Relaxed structures from a DFT study of the reaction Se (adatom) + Si (top layer) → Se (top layer) + Si (adatom) (an adatom's exchange into the top layer) on clean Si0.75Ge0.25(001)-2×1, strained to the lattice of Si (−1.0%)

They can include metastable forms and reference structures, such as a clean host or a free molecule. Learned potentials proposed many of the starting structures, and made any amorphous part.

A slab (Ge27H32SeSi85), relaxed in r2SCAN+rVV10 with the first 64 atoms held:
145
Lattice="15.3748 0 0 0 15.3748 0 0 0 22.5" pbc="T T F"
H 1.922 0.796 6.033
H 5.766 0.796 6.033
H 9.609 0.796 6.033
H 13.453 0.758 6
H 1.922 3.047 6.033
H 5.766 3.047 6.033
H 9.609 3.047 6.033
H 13.453 3.085 6
H 1.922 4.64 6.033
H 5.766 4.64 6.033
H 9.609 4.602 6
H 13.453 4.602 6
H 1.922 6.891 6.033
H 5.766 6.891 6.033
H 9.609 6.929 6
H 13.453 6.929 6
H 1.922 8.446 6
H 5.766 8.483 6.033
H 9.609 8.483 6.033
H 13.453 8.483 6.033
H 5.766 10.735 6.033
H 9.609 10.735 6.033
H 13.453 10.735 6.033
H 1.922 10.773 6
H 1.922 12.327 6.033
H 5.766 12.327 6.033
H 9.609 12.327 6.033
H 13.453 12.327 6.033
H 1.922 14.579 6.033
H 5.766 14.579 6.033
H 9.609 14.579 6.033
H 13.453 14.579 6.033
Si 1.922 1.922 7.009
Si 5.766 1.922 7.009
Si 9.609 1.922 7.009
Ge 13.453 1.922 7.009
Si 1.922 5.766 7.009
Si 5.766 5.766 7.009
Ge 9.609 5.766 7.009
Ge 13.453 5.766 7.009
Ge 1.922 9.609 7.009
Si 5.766 9.609 7.009
Si 9.609 9.609 7.009
Si 13.453 9.609 7.009
Si 1.922 13.453 7.009
Si 5.766 13.453 7.009
Si 9.609 13.453 7.009
Si 13.453 13.453 7.009
Si 0 1.922 8.391
Ge 3.844 1.922 8.391
Si 7.687 1.922 8.391
Si 11.531 1.922 8.391
Ge 0 5.766 8.391
Si 3.844 5.766 8.391
Si 7.687 5.766 8.391
Si 11.531 5.766 8.391
Si 0 9.609 8.391
Si 3.844 9.609 8.391
Si 7.687 9.609 8.391
Si 11.531 9.609 8.391
Ge 0 13.453 8.391
Ge 3.844 13.453 8.391
Si 7.687 13.453 8.391
Si 11.531 13.453 8.391
Si 11.557 3.849 9.736
Si 7.58 3.861 9.72
Si 7.635 15.357 9.732
Si 15.362 0.017 9.761
Si 15.331 3.827 9.76
Si 3.832 3.869 9.769
Si 0.021 7.71 9.777
Si 3.908 7.689 9.752
Ge 7.707 7.677 9.823
Ge 11.582 7.683 9.797
Si 3.85 11.508 9.764
Si 7.681 11.541 9.767
Si 11.534 11.542 9.756
Si 15.35 11.506 9.768
Ge 3.893 15.367 9.836
Ge 11.579 15.37 9.784
Ge 9.545 3.939 11.009
Si 1.974 7.693 11.045
Si 9.56 15.353 11.013
Si 1.9 0.011 11.081
Si 1.882 3.838 11.058
Si 1.911 11.524 11.053
Si 9.614 11.573 11.099
Si 13.444 3.846 11.174
Si 5.712 3.858 11.183
Si 5.769 7.677 11.228
Si 9.674 7.659 11.186
Ge 5.756 11.538 11.233
Ge 13.435 11.52 11.241
Si 13.513 15.365 11.222
Ge 13.526 7.686 11.295
Si 5.82 15.343 11.251
Si 9.478 1.929 12.21
Si 1.879 1.923 12.408
Si 1.921 5.767 12.379
Si 1.936 9.608 12.397
Si 9.661 9.642 12.423
Si 1.929 13.455 12.381
Si 13.46 1.934 12.531
Si 9.63 13.536 12.471
Ge 5.686 1.93 12.617
Si 9.685 5.744 12.567
Si 13.529 13.474 12.649
Ge 5.758 5.757 12.672
Ge 5.791 9.571 12.711
Si 13.479 9.617 12.728
Si 5.771 13.46 12.688
Ge 13.448 5.693 12.751
Si 11.352 1.959 13.502
Si 3.676 1.827 13.934
Ge 7.746 2.041 13.915
Si 3.708 5.867 13.937
Si 0.134 13.331 13.925
Si 3.738 13.594 13.909
Ge 0.013 2.035 13.984
Si 0.155 5.646 13.958
Si 3.727 9.455 13.96
Si 11.469 9.464 13.984
Si 0.133 9.724 13.95
Si 7.869 9.669 13.957
Si 7.772 13.297 13.982
Ge 11.553 13.555 14.044
Ge 7.786 5.6 14.077
Si 11.455 5.653 14.146
Si 2.822 3.852 14.677
Si 8.739 7.646 14.722
Si 1.007 7.687 14.683
Ge 2.874 11.531 14.736
Si 10.57 11.48 14.738
Si 0.967 15.361 14.695
Si 8.543 15.355 14.659
Si 10.87 0.309 15.042
Si 10.742 3.53 15.106
Si 10.949 7.628 15.403
Si 3.219 7.661 15.418
Si 0.579 11.536 15.437
Si 8.34 11.489 15.406
Ge 3.257 0.009 15.533
Si 0.625 3.875 15.47
Ge 8.322 3.732 15.671
Se 11.423 1.82 16.75

A slab (Ge27H32SeSi85), relaxed in r2SCAN+rVV10 with the first 64 atoms held:
145
Lattice="15.3748 0 0 0 15.3748 0 0 0 22.5" pbc="T T F"
H 1.922 0.796 6.033
H 5.766 0.796 6.033
H 9.609 0.796 6.033
H 13.453 0.758 6
H 1.922 3.047 6.033
H 5.766 3.047 6.033
H 9.609 3.047 6.033
H 13.453 3.085 6
H 1.922 4.64 6.033
H 5.766 4.64 6.033
H 9.609 4.602 6
H 13.453 4.602 6
H 1.922 6.891 6.033
H 5.766 6.891 6.033
H 9.609 6.929 6
H 13.453 6.929 6
H 1.922 8.446 6
H 5.766 8.483 6.033
H 9.609 8.483 6.033
H 13.453 8.483 6.033
H 5.766 10.735 6.033
H 9.609 10.735 6.033
H 13.453 10.735 6.033
H 1.922 10.773 6
H 1.922 12.327 6.033
H 5.766 12.327 6.033
H 9.609 12.327 6.033
H 13.453 12.327 6.033
H 1.922 14.579 6.033
H 5.766 14.579 6.033
H 9.609 14.579 6.033
H 13.453 14.579 6.033
Si 1.922 1.922 7.009
Si 5.766 1.922 7.009
Si 9.609 1.922 7.009
Ge 13.453 1.922 7.009
Si 1.922 5.766 7.009
Si 5.766 5.766 7.009
Ge 9.609 5.766 7.009
Ge 13.453 5.766 7.009
Ge 1.922 9.609 7.009
Si 5.766 9.609 7.009
Si 9.609 9.609 7.009
Si 13.453 9.609 7.009
Si 1.922 13.453 7.009
Si 5.766 13.453 7.009
Si 9.609 13.453 7.009
Si 13.453 13.453 7.009
Si 0 1.922 8.391
Ge 3.844 1.922 8.391
Si 7.687 1.922 8.391
Si 11.531 1.922 8.391
Ge 0 5.766 8.391
Si 3.844 5.766 8.391
Si 7.687 5.766 8.391
Si 11.531 5.766 8.391
Si 0 9.609 8.391
Si 3.844 9.609 8.391
Si 7.687 9.609 8.391
Si 11.531 9.609 8.391
Ge 0 13.453 8.391
Ge 3.844 13.453 8.391
Si 7.687 13.453 8.391
Si 11.531 13.453 8.391
Si 3.884 7.681 9.734
Si 7.668 11.527 9.739
Si 11.565 11.545 9.72
Si 7.671 -0.001 9.776
Si 15.34 0.025 9.783
Si 15.326 3.815 9.769
Si 3.849 3.869 9.777
Si 7.61 3.859 9.753
Si 11.54 3.856 9.757
Si 0.029 7.713 9.762
Ge 7.666 7.679 9.783
Ge 11.596 7.669 9.764
Si 3.835 11.519 9.752
Si 15.36 11.51 9.758
Ge 11.545 15.366 9.827
Ge 3.905 15.368 9.85
Si 1.966 7.697 11.048
Si 9.632 11.572 10.994
Si 1.898 0.008 11.08
Si 1.89 3.835 11.053
Ge 9.563 3.876 11.115
Si 9.652 7.649 11.072
Si 1.909 11.534 11.058
Si 13.425 3.796 11.191
Si 5.734 3.856 11.212
Si 5.733 7.66 11.191
Ge 13.457 11.549 11.216
Ge 5.739 11.587 11.195
Si 9.559 15.347 11.158
Ge 13.533 7.72 11.256
Si 5.841 15.344 11.283
Si 13.484 15.37 11.269
Si 9.76 9.618 12.233
Si 1.901 1.923 12.4
Si 1.906 5.765 12.37
Si 1.946 9.614 12.396
Si 1.912 13.461 12.396
Si 9.557 1.916 12.472
Si 9.57 13.388 12.469
Si 13.403 1.923 12.642
Si 9.55 5.848 12.553
Ge 5.715 9.592 12.585
Ge 5.724 1.935 12.668
Ge 13.515 5.709 12.655
Ge 5.734 5.771 12.69
Si 13.509 9.642 12.683
Si 5.797 13.456 12.725
Si 13.463 13.467 12.677
Si 7.881 9.635 13.533
Si 3.685 1.827 13.948
Si 11.412 1.847 13.943
Si 3.68 5.873 13.934
Si 0.138 9.738 13.938
Si 11.495 9.763 13.892
Si 0.096 13.326 13.931
Si 3.74 13.598 13.906
Ge 0.042 2.021 13.967
Si 0.157 5.645 13.964
Si 11.503 5.731 13.97
Si 3.736 9.467 13.957
Ge 11.423 13.373 13.973
Ge 7.741 2.039 14.072
Si 7.772 13.258 14.08
Ge 7.728 5.787 14.173
Si 10.656 7.757 14.649
Si 2.815 3.851 14.679
Si 0.999 7.699 14.673
Ge 2.882 11.541 14.739
Si 0.968 15.339 14.701
Si 8.663 15.327 14.735
Si 10.474 3.815 14.777
Si 8.325 7.99 15.076
Si 8.592 11.197 15.095
Si 10.888 15.348 15.278
Si 3.21 7.671 15.412
Si 0.581 11.536 15.437
Si 10.967 11.479 15.435
Ge 3.257 0.001 15.537
Si 0.617 3.862 15.466
Ge 8.239 3.864 15.735
Se 7.922 9.577 16.781

A slab (Ge27H32SeSi85), relaxed in r2SCAN+rVV10 with the first 64 atoms held:
145
Lattice="15.3748 0 0 0 15.3748 0 0 0 25" pbc="T T F"
H 1.922 0.796 6.033
H 5.766 0.796 6.033
H 9.609 0.796 6.033
H 13.453 0.758 6
H 1.922 3.047 6.033
H 5.766 3.047 6.033
H 9.609 3.047 6.033
H 13.453 3.085 6
H 1.922 4.64 6.033
H 5.766 4.64 6.033
H 9.609 4.602 6
H 13.453 4.602 6
H 1.922 6.891 6.033
H 5.766 6.891 6.033
H 9.609 6.929 6
H 13.453 6.929 6
H 1.922 8.446 6
H 5.766 8.483 6.033
H 9.609 8.483 6.033
H 13.453 8.483 6.033
H 5.766 10.735 6.033
H 9.609 10.735 6.033
H 13.453 10.735 6.033
H 1.922 10.773 6
H 1.922 12.327 6.033
H 5.766 12.327 6.033
H 9.609 12.327 6.033
H 13.453 12.327 6.033
H 1.922 14.579 6.033
H 5.766 14.579 6.033
H 9.609 14.579 6.033
H 13.453 14.579 6.033
Si 1.922 1.922 7.009
Si 5.766 1.922 7.009
Si 9.609 1.922 7.009
Ge 13.453 1.922 7.009
Si 1.922 5.766 7.009
Si 5.766 5.766 7.009
Ge 9.609 5.766 7.009
Ge 13.453 5.766 7.009
Ge 1.922 9.609 7.009
Si 5.766 9.609 7.009
Si 9.609 9.609 7.009
Si 13.453 9.609 7.009
Si 1.922 13.453 7.009
Si 5.766 13.453 7.009
Si 9.609 13.453 7.009
Si 13.453 13.453 7.009
Si 0 1.922 8.391
Ge 3.844 1.922 8.391
Si 7.687 1.922 8.391
Si 11.531 1.922 8.391
Ge 0 5.766 8.391
Si 3.844 5.766 8.391
Si 7.687 5.766 8.391
Si 11.531 5.766 8.391
Si 0 9.609 8.391
Si 3.844 9.609 8.391
Si 7.687 9.609 8.391
Si 11.531 9.609 8.391
Ge 0 13.453 8.391
Ge 3.844 13.453 8.391
Si 7.687 13.453 8.391
Si 11.531 13.453 8.391
Si 7.604 3.847 9.739
Si 11.559 3.843 9.74
Si 3.891 7.688 9.745
Si 7.67 11.529 9.748
Si 11.534 11.53 9.744
Ge 3.899 0 9.836
Si 7.671 0.004 9.754
Ge 11.583 0.001 9.795
Si 15.357 0.027 9.771
Si 15.321 3.817 9.776
Si 3.843 3.867 9.773
Si 0.023 7.713 9.761
Ge 7.673 7.68 9.792
Ge 11.577 7.685 9.784
Si 3.842 11.509 9.767
Si 15.343 11.506 9.769
Si 1.963 7.696 11.045
Si 1.905 0.011 11.079
Si 9.592 -0.001 11.074
Si 1.889 3.839 11.055
Ge 9.572 3.839 11.051
Si 9.634 7.676 11.12
Si 1.902 11.531 11.057
Si 9.601 11.521 11.051
Si 13.51 0.011 11.245
Si 13.422 3.811 11.206
Si 5.729 3.85 11.197
Si 5.749 7.677 11.21
Ge 13.429 11.53 11.242
Ge 5.757 11.553 11.226
Si 5.832 15.366 11.246
Ge 13.533 7.711 11.261
Si 1.909 1.925 12.4
Si 9.599 1.903 12.425
Si 1.913 5.769 12.375
Si 9.632 5.759 12.449
Si 1.923 9.611 12.394
Si 9.662 9.61 12.407
Si 9.627 13.448 12.375
Si 1.921 13.462 12.391
Si 13.412 1.922 12.633
Si 13.5 13.489 12.649
Ge 5.734 1.934 12.659
Ge 13.476 5.719 12.69
Ge 5.737 5.766 12.665
Ge 5.75 9.57 12.681
Si 13.465 9.615 12.718
Si 5.763 13.487 12.669
Si 3.696 1.827 13.945
Si 11.424 1.837 13.923
Si 3.694 5.874 13.94
Si 11.443 9.492 13.946
Si 7.819 9.6 13.92
Si 0.117 9.726 13.945
Si 0.11 13.337 13.928
Si 7.794 13.466 13.894
Si 3.741 13.602 13.91
Ge 11.462 13.586 13.926
Ge 0.047 2.024 13.965
Ge 7.77 2.058 14.037
Si 0.149 5.652 13.957
Ge 7.792 5.661 14.04
Si 11.446 5.862 13.98
Si 3.707 9.455 13.955
Si 8.765 0.043 14.705
Si 2.823 3.851 14.675
Si 10.582 3.851 14.731
Si 1 7.695 14.68
Si 8.797 7.668 14.737
Ge 2.876 11.539 14.734
Si 0.983 15.35 14.7
Si 8.546 11.542 14.974
Si 10.857 11.52 14.969
Si 10.972 0.047 15.442
Si 3.21 7.667 15.425
Si 11.01 7.692 15.439
Si 0.577 11.538 15.425
Ge 3.27 0.007 15.54
Si 0.626 3.87 15.457
Ge 8.326 3.85 15.692
Se 9.672 11.537 16.976

A slab (Ge27H32SeSi85), relaxed in r2SCAN+rVV10 with the first 64 atoms held:
145
Lattice="15.3748 0 0 0 15.3748 0 0 0 25" pbc="T T F"
H 1.922 0.796 6.033
H 5.766 0.796 6.033
H 9.609 0.796 6.033
H 13.453 0.758 6
H 1.922 3.047 6.033
H 5.766 3.047 6.033
H 9.609 3.047 6.033
H 13.453 3.085 6
H 1.922 4.64 6.033
H 5.766 4.64 6.033
H 9.609 4.602 6
H 13.453 4.602 6
H 1.922 6.891 6.033
H 5.766 6.891 6.033
H 9.609 6.929 6
H 13.453 6.929 6
H 1.922 8.446 6
H 5.766 8.483 6.033
H 9.609 8.483 6.033
H 13.453 8.483 6.033
H 5.766 10.735 6.033
H 9.609 10.735 6.033
H 13.453 10.735 6.033
H 1.922 10.773 6
H 1.922 12.327 6.033
H 5.766 12.327 6.033
H 9.609 12.327 6.033
H 13.453 12.327 6.033
H 1.922 14.579 6.033
H 5.766 14.579 6.033
H 9.609 14.579 6.033
H 13.453 14.579 6.033
Si 1.922 1.922 7.009
Si 5.766 1.922 7.009
Si 9.609 1.922 7.009
Ge 13.453 1.922 7.009
Si 1.922 5.766 7.009
Si 5.766 5.766 7.009
Ge 9.609 5.766 7.009
Ge 13.453 5.766 7.009
Ge 1.922 9.609 7.009
Si 5.766 9.609 7.009
Si 9.609 9.609 7.009
Si 13.453 9.609 7.009
Si 1.922 13.453 7.009
Si 5.766 13.453 7.009
Si 9.609 13.453 7.009
Si 13.453 13.453 7.009
Si 0 1.922 8.391
Ge 3.844 1.922 8.391
Si 7.687 1.922 8.391
Si 11.531 1.922 8.391
Ge 0 5.766 8.391
Si 3.844 5.766 8.391
Si 7.687 5.766 8.391
Si 11.531 5.766 8.391
Si 0 9.609 8.391
Si 3.844 9.609 8.391
Si 7.687 9.609 8.391
Si 11.531 9.609 8.391
Ge 0 13.453 8.391
Ge 3.844 13.453 8.391
Si 7.687 13.453 8.391
Si 11.531 13.453 8.391
Si 7.608 3.848 9.739
Si 7.647 11.526 9.721
Si 11.523 11.521 9.71
Si 7.678 0.006 9.754
Ge 11.563 0.008 9.784
Si 15.364 0.024 9.776
Si 11.572 3.838 9.752
Si 15.328 3.815 9.787
Si 3.832 3.865 9.784
Si 0.019 7.723 9.777
Si 3.881 7.699 9.767
Ge 7.671 7.68 9.796
Ge 11.569 7.688 9.793
Si 3.845 11.504 9.76
Si 15.363 11.505 9.757
Ge 3.909 15.373 9.844
Si 9.585 11.517 10.987
Si 1.915 0.033 11.094
Si 9.591 0 11.091
Si 1.882 3.825 11.092
Ge 9.579 3.837 11.05
Si 1.949 7.722 11.088
Si 9.628 7.676 11.136
Si 1.915 11.545 11.061
Si 13.483 0.039 11.213
Si 13.439 3.787 11.233
Si 5.731 3.851 11.192
Si 5.755 7.683 11.224
Ge 13.421 11.493 11.168
Ge 5.756 11.551 11.213
Ge 13.522 7.706 11.283
Si 5.854 15.368 11.251
Si 9.587 13.404 12.334
Si 9.598 1.906 12.439
Si 1.902 5.776 12.394
Si 9.612 9.647 12.37
Si 2.009 13.47 12.382
Si 1.882 1.914 12.462
Si 9.621 5.752 12.456
Si 1.897 9.666 12.452
Si 13.457 13.456 12.502
Ge 5.736 1.943 12.656
Si 13.452 1.895 12.688
Ge 13.476 5.706 12.705
Ge 5.736 5.761 12.667
Ge 5.803 9.586 12.688
Si 13.443 9.647 12.718
Si 5.853 13.471 12.651
Si 0.068 13.422 13.692
Ge 11.437 13.575 13.806
Si 11.435 1.817 13.926
Si 3.688 5.856 13.94
Si 11.378 9.549 13.871
Si 7.858 13.311 13.916
Si 3.842 13.647 13.877
Si 3.708 1.816 13.952
Ge 7.768 2.044 14.044
Si 0.143 5.623 13.983
Ge 7.785 5.665 14.047
Si 11.439 5.862 13.978
Si 3.752 9.461 13.959
Si 0.061 9.729 14.011
Si 7.865 9.755 13.951
Ge 0.087 1.862 14.068
Si 8.716 15.35 14.643
Si 2.829 3.829 14.69
Si 0.975 7.68 14.716
Si 8.728 7.73 14.679
Ge 3.066 11.585 14.711
Si 10.583 3.837 14.757
Se 10.957 11.512 15.197
Si 0.703 11.683 15.218
Si 0.9 15.185 15.156
Si 0.641 3.822 15.449
Si 3.196 7.668 15.393
Si 10.946 7.745 15.354
Si 10.932 15.355 15.374
Si 8.421 11.543 15.472
Ge 3.345 15.363 15.543
Ge 8.321 3.844 15.7
Si 14.829 13.544 16.025
